Relaxed structures from a DFT study of Zn on Al's site at the Al core of the 90° Shockley partial in AlAs (F-43m)

They can include metastable forms and reference structures, such as a clean host or a free molecule. Learned potentials proposed many of the starting structures, and made any amorphous part.

The defect in the dipole's cell (Al287As288Zn, charge +2, net moment 1 μB), relaxed in r2SCAN:
576
Lattice="19.6482 -19.728 0.0167 22.0094 19.728 -0.0284 0 0 16.0645" pbc="T T T"
As 10.991 -10.277 0.016
As 17.979 -10.271 0.005
Al 20.301 -9.451 0.004
As 20.338 -6.988 0.009
As 27.228 -6.995 0.006
Al 8.613 -6.157 0.008
Al 15.713 -6.152 0.002
Al 22.657 -6.16 0.006
Al 29.537 -6.209 0.026
As 15.839 -3.689 0.001
As 22.787 -3.697 0.006
As 29.603 -3.743 0.021
Al 18.204 -2.871 0.008
Al 25.11 -2.863 -0.004
As 18.536 -0.423 0.009
As 35.481 2.831 0.003
As 21.188 2.873 0.002
As 14.421 3.027 0.007
Al 23.521 3.711 -0.002
Al 16.709 3.772 0.015
As 30.653 6.109 0.035
As 16.761 6.209 0.017
As 23.633 6.169 0.001
Al 12.172 7.015 -0.005
Al 19.061 7.009 0.007
Al 25.964 6.982 0.004
Al 32.991 6.961 -0.002
As 12.159 9.445 -0.003
As 25.999 9.446 -0.003
As 19.072 9.459 0.009
Al 14.465 10.232 0.035
Al 21.373 10.284 -0.003
Al 28.327 10.264 0.007
As 21.328 12.744 -0.011
As 28.3 12.733 -0.014
Al 16.725 13.488 -0.002
Al 23.635 13.564 -0.019
Al 30.636 3.628 0.097
As 14.432 12.675 0.078
Al 31.92 -3.016 0.231
Al 13.985 0.635 0.283
As 32.478 -0.609 0.741
Al 11.664 0.66 1.417
As 34.78 -0.615 1.742
As 12.26 -3.585 1.89
As 28.844 -0.473 1.944
Al 24.359 0.427 1.939
Al 39.338 0.433 1.948
As 10.992 2.975 1.94
As 22.019 19.307 1.947
As 16.99 -16.843 2.001
Al 19.303 -16.015 2
As 19.18 -13.559 2.006
As 26.072 -13.52 1.993
Al 14.48 -12.765 2.013
Al 21.488 -12.736 2.003
As 14.476 -10.281 2.011
As 21.453 -10.278 2.009
As 28.337 -10.258 2.005
Al 16.813 -9.45 2.015
Al 30.654 -9.508 2.017
Al 9.829 -9.422 2.028
Al 23.757 -9.445 2.011
As 30.643 -7.079 2.021
As 16.852 -6.978 2.023
As 23.786 -6.99 2.013
As 9.844 -6.927 2.014
Al 19.192 -6.162 2.018
Al 26.094 -6.18 2.01
Al 12.191 -6.082 1.965
As 5.031 -3.685 2.01
As 19.322 -3.698 2.026
As 26.191 -3.719 2.005
Al 35.15 -3.046 2.015
Al 21.664 -2.861 2.01
Al 28.498 -2.931 2.019
Al 7.357 -2.838 2.032
Al 14.704 -2.832 2.001
As 22.002 -0.41 1.993
Al 4.628 0.427 2.01
As 4.24 2.87 1.984
As 17.766 2.87 2.023
As 24.69 2.875 1.995
Al 34.202 3.582 2.015
Al 20.074 3.706 2.018
Al 27.059 3.677 2.003
Al 6.492 3.766 1.95
Al 13.261 3.837 1.985
As 27.14 6.145 2.008
As 34.152 6.077 1.997
As 20.179 6.164 2.016
As 13.307 6.261 2.017
Al 8.711 7.039 1.969
Al 15.62 7.007 2.024
Al 22.489 6.998 2.011
Al 29.486 6.951 2.047
As 15.619 9.445 2.038
As 29.515 9.438 2.016
As 22.522 9.459 2.007
Al 17.917 10.261 2.018
Al 24.84 10.282 2.004
As 17.872 12.713 2.016
As 24.81 12.748 1.994
Al 20.163 13.55 1.998
Al 27.131 13.574 1.995
As 20.045 16.01 1.98
Al 22.332 16.849 1.97
Al 32.935 -6.3 2.127
As 7.023 -0.373 2.093
As 15.224 -0.426 2.107
Al 17.517 0.414 2.06
As 31.767 2.78 2.152
As 32.89 -3.865 2.268
Al 31.076 0.411 2.476
As 11.675 -0.378 3.716
Al 11.158 -2.795 3.944
As 38.124 -0.423 3.896
Al 27.692 0.415 3.9
Al 35.743 0.418 3.875
Al 9.897 3.836 3.949
As 20.452 -16.852 4.009
Al 22.745 -16.016 4.009
As 15.681 -13.565 4.016
As 22.632 -13.564 4.013
Al 18.008 -12.74 4.014
Al 24.924 -12.731 4.011
As 10.994 -10.288 4.029
As 17.98 -10.277 4.018
As 24.885 -10.285 4.017
Al 20.302 -9.456 4.017
Al 27.184 -9.479 4.015
Al 13.317 -9.414 4.014
As 20.34 -6.994 4.021
As 27.182 -7.044 4.02
As 13.339 -6.92 4.001
Al 29.498 -6.332 4.028
Al 22.656 -6.162 4.019
Al 8.678 -6.053 4.022
Al 15.698 -6.132 4.032
As 29.488 -3.915 4.011
As 36.286 -3.77 4.045
As 15.798 -3.661 4.05
As 22.779 -3.702 4.017
As 8.701 -3.531 4.015
Al 3.795 -2.885 4.008
Al 18.184 -2.858 4.034
Al 25.098 -2.878 4.011
As 3.456 -0.429 3.976
As 25.387 -0.422 3.982
Al 1.128 0.424 3.973
Al 20.906 0.422 4.036
As 28.211 2.836 4.033
As 14.319 2.876 3.978
As 21.207 2.873 4.021
As 35.46 2.859 4.001
As 7.609 3.031 3.989
Al 16.63 3.695 4.02
Al 23.538 3.708 4.008
Al 37.803 3.701 3.976
As 16.723 6.151 4.03
As 23.648 6.171 4.013
As 9.864 6.263 3.971
Al 32.992 6.949 4.013
Al 12.167 7.041 4.02
Al 19.03 6.975 4.022
Al 25.978 6.993 4.013
As 19.056 9.431 4.021
As 12.153 9.47 4.025
As 26.021 9.466 4.009
Al 21.358 10.267 4.015
Al 28.352 10.301 4.016
As 21.317 12.728 4.006
As 28.355 12.79 3.999
Al 16.725 13.503 4.032
Al 23.623 13.552 3.998
As 23.501 16.012 3.981
Al 18.883 16.851 3.977
As 18.557 -0.413 4.096
Al 14.037 0.417 4.073
Al 7.947 0.636 4.139
Al 30.622 3.621 4.148
As 30.649 6.103 4.078
Al 14.47 10.22 4.053
As 14.45 12.652 4.094
Al 31.699 -3.04 4.271
As 31.182 -0.623 4.804
Al 10.49 0.654 5.558
As 28.87 -0.618 5.78
As 34.812 -0.48 5.918
Al 39.297 0.421 5.917
As 21.998 19.309 5.937
As 16.965 -16.852 6.014
Al 19.285 -16.023 6.017
As 19.168 -13.565 6.025
As 26.07 -13.518 6.028
Al 14.516 -12.725 6.027
Al 21.479 -12.742 6.025
As 14.491 -10.252 6.021
As 21.444 -10.284 6.028
As 28.338 -10.257 6.023
Al 23.748 -9.455 6.024
Al 30.649 -9.487 6.05
Al 9.829 -9.427 6.035
Al 16.827 -9.443 6.027
As 16.865 -6.979 6.028
As 23.771 -7.003 6.029
As 9.841 -6.932 6.028
Al 19.201 -6.163 6.031
Al 26.08 -6.21 6.032
Al 12.183 -6.079 6.024
As 26.153 -3.76 6.028
As 5.011 -3.708 6.009
As 19.332 -3.704 6.033
As 12.239 -3.581 6.026
Al 28.462 -3.038 6.008
Al 7.331 -2.856 6.002
Al 21.671 -2.866 6.029
Al 35.128 -2.943 6.034
As 6.825 -0.422 6.013
As 22.014 -0.418 6.041
Al 4.509 0.427 5.995
Al 24.339 0.438 6.012
As 4.232 2.88 6.001
As 17.742 2.864 6.03
As 24.674 2.884 6.025
As 10.978 2.997 5.958
Al 20.063 3.695 6.023
Al 27.029 3.699 6.02
Al 34.281 3.693 6.045
Al 6.493 3.768 6.029
Al 13.296 3.752 6.001
As 13.293 6.195 6.014
As 20.172 6.156 6.027
As 27.131 6.161 6.027
As 34.201 6.156 6.02
Al 8.713 7.035 5.989
Al 15.602 6.983 6.039
Al 22.487 6.987 6.02
As 22.519 9.449 6.02
As 29.51 9.451 6.03
Al 17.912 10.241 6.03
Al 24.837 10.27 6.016
As 17.877 12.69 6.028
As 24.802 12.734 6.005
Al 20.159 13.55 6.011
Al 27.122 13.556 6.002
As 20.037 16.013 5.989
Al 22.324 16.851 5.985
As 30.641 -7.053 6.057
Al 32.944 -6.292 6.113
Al 14.655 -2.802 6.072
Al 17.357 0.422 6.085
Al 29.474 6.972 6.062
As 15.611 9.426 6.058
As 32.909 -3.853 6.197
As 14.953 -0.349 6.202
As 31.947 2.833 6.171
Al 32.597 0.455 6.485
As 10.184 -0.425 7.747
Al 10.838 -2.823 7.944
Al 27.934 0.419 7.917
Al 35.968 0.397 7.88
As 20.447 -16.855 8.023
Al 22.745 -16.022 8.033
As 15.684 -13.559 8.037
As 22.638 -13.563 8.03
Al 18.01 -12.735 8.037
Al 24.923 -12.697 8.028
As 10.991 -10.277 8.049
As 17.979 -10.271 8.039
As 24.9 -10.251 8.032
Al 20.301 -9.451 8.038
Al 13.321 -9.429 8.034
Al 27.207 -9.449 8.034
As 20.338 -6.989 8.043
As 27.228 -6.997 8.041
As 13.358 -6.947 8.018
Al 8.609 -6.159 8.035
Al 15.712 -6.152 8.038
Al 22.657 -6.16 8.04
As 36.279 -3.794 8.022
As 8.521 -3.699 8.025
As 15.836 -3.69 8.04
As 22.787 -3.697 8.039
Al 3.805 -2.885 8.023
Al 18.201 -2.872 8.044
Al 25.11 -2.863 8.03
As 3.434 -0.433 8.01
As 25.548 -0.418 7.959
As 38.274 -0.434 7.962
Al 1.095 0.416 7.996
Al 7.901 0.435 8.017
Al 20.87 0.422 8.03
As 35.481 2.83 8.036
As 7.633 2.894 8.005
As 21.186 2.871 8.037
As 28.242 2.857 8.006
As 14.411 3.011 8.031
Al 23.52 3.71 8.031
Al 37.806 3.707 8.01
Al 9.866 3.821 7.968
Al 16.698 3.763 8.041
As 9.854 6.247 7.992
As 16.755 6.202 8.047
As 23.632 6.167 8.034
Al 12.166 7.008 8.02
Al 19.055 7.004 8.037
Al 25.964 6.979 8.036
Al 32.991 6.961 8.031
As 12.157 9.44 8.027
As 25.998 9.443 8.029
As 19.067 9.454 8.041
Al 21.368 10.279 8.028
Al 28.325 10.261 8.038
As 21.321 12.738 8.02
As 28.297 12.728 8.018
Al 16.723 13.487 8.03
Al 23.628 13.556 8.013
As 23.507 16.017 7.995
Al 18.887 16.829 8.003
Al 29.537 -6.209 8.059
As 29.603 -3.743 8.053
As 18.534 -0.424 8.053
Al 30.636 3.628 8.129
As 30.653 6.109 8.068
Al 14.462 10.229 8.065
As 14.431 12.672 8.109
Al 31.921 -3.016 8.264
Al 13.965 0.618 8.306
As 32.479 -0.609 8.775
Al 11.626 0.68 9.388
As 34.782 -0.616 9.776
As 12.236 -3.555 9.923
As 10.996 2.991 9.939
As 16.989 -16.845 10.035
Al 19.301 -16.017 10.037
As 19.18 -13.56 10.04
As 26.068 -13.52 10.021
Al 14.48 -12.765 10.047
Al 21.489 -12.738 10.04
As 14.476 -10.28 10.044
As 21.453 -10.279 10.042
As 28.34 -10.269 10.04
Al 16.813 -9.451 10.049
Al 30.653 -9.511 10.048
Al 23.757 -9.446 10.043
As 23.787 -6.991 10.045
As 9.84 -6.925 10.044
Al 26.095 -6.181 10.044
Al 12.181 -6.061 9.997
As 5.005 -3.713 10.04
As 26.192 -3.72 10.038
Al 35.151 -3.047 10.048
Al 7.323 -2.859 10.047
Al 21.664 -2.862 10.044
Al 14.689 -2.832 10.035
As 28.845 -0.473 9.976
As 6.917 -0.436 10.024
As 22.003 -0.412 10.028
Al 4.581 0.4 10.005
Al 24.36 0.427 9.972
Al 39.337 0.432 9.986
As 4.247 2.859 10.014
As 24.689 2.874 10.028
Al 34.202 3.582 10.048
Al 27.059 3.676 10.035
Al 6.504 3.765 10.001
Al 13.263 3.842 10.005
As 27.14 6.144 10.04
As 34.152 6.077 10.03
As 20.174 6.16 10.047
As 13.307 6.263 10.044
Al 8.713 7.023 10.007
Al 22.485 6.992 10.043
As 29.514 9.437 10.048
As 22.516 9.452 10.039
Al 17.916 10.26 10.05
Al 24.833 10.272 10.036
As 17.871 12.712 10.048
As 24.798 12.734 10.025
Al 20.161 13.548 10.031
Al 27.116 13.555 10.027
As 20.042 16.008 10.012
Al 22.329 16.847 10.004
As 22.017 19.305 9.991
Al 9.828 -9.42 10.059
As 30.643 -7.081 10.052
As 16.852 -6.979 10.057
Al 19.192 -6.163 10.052
As 19.322 -3.699 10.06
Al 28.499 -2.931 10.052
As 15.197 -0.425 10.145
Al 17.498 0.413 10.098
As 17.757 2.867 10.054
Al 20.067 3.703 10.05
Al 15.619 7.007 10.054
Al 29.486 6.951 10.079
As 15.618 9.445 10.069
Al 32.934 -6.301 10.159
As 31.768 2.78 10.185
As 32.891 -3.866 10.3
Al 31.077 0.412 10.509
As 11.554 -0.337 11.764
As 38.128 -0.423 11.936
Al 27.694 0.415 11.932
Al 35.746 0.417 11.91
As 20.457 -16.856 12.042
Al 22.756 -16.029 12.04
As 15.682 -13.566 12.048
As 22.637 -13.573 12.046
Al 18.009 -12.742 12.047
Al 24.926 -12.732 12.042
As 24.885 -10.285 12.049
Al 27.186 -9.484 12.046
Al 13.314 -9.41 12.044
As 13.335 -6.914 12.027
As 29.489 -3.916 12.043
As 22.781 -3.704 12.049
As 8.678 -3.539 12.038
Al 3.793 -2.888 12.041
Al 25.099 -2.878 12.042
Al 11.122 -2.783 11.984
As 3.471 -0.43 12.024
As 25.389 -0.422 12.014
Al 1.142 0.419 12.016
Zn 7.558 0.658 12.03
As 14.306 2.881 12.009
As 35.461 2.858 12.035
As 7.633 3.025 12.017
Al 23.535 3.707 12.04
Al 37.804 3.7 12.009
Al 9.903 3.8 11.957
As 9.873 6.236 12.009
As 23.646 6.169 12.045
Al 12.167 7.041 12.047
Al 25.976 6.99 12.045
Al 32.992 6.95 12.045
As 26.018 9.462 12.041
Al 21.357 10.266 12.047
Al 28.349 10.297 12.048
As 21.315 12.726 12.039
As 28.35 12.783 12.03
Al 23.621 13.549 12.031
As 23.499 16.01 12.014
Al 18.885 16.851 12.011
As 10.992 -10.286 12.061
As 17.981 -10.279 12.051
Al 20.303 -9.457 12.05
As 20.341 -6.996 12.054
As 27.183 -7.048 12.052
Al 29.499 -6.334 12.06
Al 22.657 -6.164 12.051
Al 8.67 -6.053 12.051
Al 15.696 -6.131 12.064
As 36.287 -3.769 12.078
As 15.794 -3.66 12.081
Al 18.181 -2.858 12.066
As 18.549 -0.413 12.128
Al 13.988 0.423 12.089
Al 20.902 0.421 12.068
As 28.211 2.837 12.066
As 21.203 2.872 12.052
Al 16.624 3.694 12.051
As 30.648 6.103 12.111
As 16.72 6.151 12.061
Al 19.029 6.974 12.053
As 19.055 9.43 12.053
As 12.153 9.47 12.056
Al 14.471 10.22 12.084
As 14.45 12.652 12.126
Al 16.725 13.503 12.065
Al 30.622 3.622 12.181
Al 31.7 -3.041 12.303
As 31.183 -0.624 12.836
As 28.87 -0.619 13.812
Al 10.911 0.663 13.845
As 16.97 -16.852 14.047
Al 19.29 -16.025 14.048
As 14.491 -10.253 14.049
As 5.015 -3.71 14.041
As 12.235 -3.582 14.049
Al 28.462 -3.038 14.04
Al 7.333 -2.852 14.035
As 34.81 -0.48 13.95
Al 4.584 0.407 14.034
Al 24.34 0.438 14.043
Al 39.308 0.422 13.955
As 4.254 2.865 14.03
As 11 3.041 14.014
Al 6.509 3.775 14.031
Al 13.327 3.787 14.04
As 13.302 6.22 14.048
Al 8.717 7.027 14.017
Al 24.837 10.27 14.048
As 24.802 12.734 14.038
Al 20.162 13.554 14.044
Al 27.121 13.556 14.033
As 20.042 16.016 14.023
Al 22.331 16.853 14.019
As 22.015 19.312 13.983
As 19.171 -13.567 14.057
As 26.071 -13.513 14.062
Al 14.515 -12.725 14.057
Al 21.483 -12.746 14.054
As 21.445 -10.287 14.06
As 28.342 -10.263 14.054
Al 23.749 -9.457 14.056
Al 30.651 -9.487 14.081
Al 9.828 -9.425 14.068
Al 16.826 -9.444 14.058
As 30.642 -7.053 14.089
As 16.866 -6.98 14.058
As 23.772 -7.004 14.062
As 9.836 -6.929 14.059
Al 32.945 -6.292 14.145
Al 19.202 -6.164 14.062
Al 26.08 -6.21 14.062
Al 12.18 -6.083 14.052
As 26.153 -3.76 14.059
As 19.333 -3.704 14.062
Al 21.672 -2.867 14.06
Al 35.128 -2.943 14.067
Al 14.65 -2.801 14.102
As 6.918 -0.424 14.059
As 22.015 -0.419 14.07
Al 17.346 0.427 14.112
As 17.738 2.868 14.062
As 24.674 2.884 14.056
Al 20.061 3.696 14.054
Al 27.029 3.699 14.052
Al 34.28 3.693 14.078
As 20.172 6.157 14.059
As 27.13 6.161 14.06
As 34.2 6.157 14.052
Al 15.613 6.994 14.072
Al 22.486 6.987 14.052
Al 29.474 6.972 14.095
As 15.615 9.434 14.09
As 22.519 9.449 14.053
As 29.509 9.451 14.063
Al 17.917 10.246 14.063
As 17.88 12.694 14.061
As 32.909 -3.854 14.23
As 14.927 -0.34 14.22
As 31.947 2.833 14.203
Al 32.596 0.455 14.517
As 10.209 -0.453 15.86
Al 27.934 0.419 15.949
Al 35.967 0.398 15.911
Al 22.754 -16.025 16.049
As 13.361 -6.954 16.044
Al 10.859 -2.861 15.991
As 25.548 -0.418 15.99
As 38.272 -0.434 15.993
Al 1.134 0.419 16.035
As 7.641 2.913 16.029
As 28.242 2.857 16.038
Al 37.807 3.708 16.04
Al 9.877 3.83 16.042
As 9.861 6.253 16.028
As 23.521 16.026 16.029
Al 18.888 16.83 16.035
As 20.457 -16.855 16.054
As 15.684 -13.558 16.068
As 22.642 -13.565 16.061
Al 18.01 -12.735 16.067
Al 24.924 -12.697 16.06
As 24.9 -10.25 16.066
Al 13.323 -9.434 16.063
Al 27.207 -9.446 16.062
As 36.28 -3.793 16.055
As 8.528 -3.694 16.063
Al 3.822 -2.876 16.055
As 3.495 -0.419 16.062
Al 20.872 0.424 16.056
Al 7.928 0.464 16.057
